- amorphous HfO2 with 6.7 OH per nm², reaction O-H* + Y(MeCp)3 → O-Y(MeCp)2* + MeCpH (Y(MeCp)3 = tris(methylcyclopentadienyl)yttrium) at a full inhibitor layer of butanethiol (bound by BuSH + OH* → C4H9S* + H2O; 3.3 per nm²), less one molecule per cell,, 1.19 nm² cell: optB88-vdW//r2SCAN+rVV10 (remark: not checked against measurements; an unconfirmed saddle; one patch of a glass that a learned potential made) energy of the transition state with respect to the separated reactants -0.94 eV, reaction barrier from the adsorbed state 0.71 eV, shift of the transition-state energy by the inhibitor, inhibited less uninhibited surface, each at its best site 0.20 eV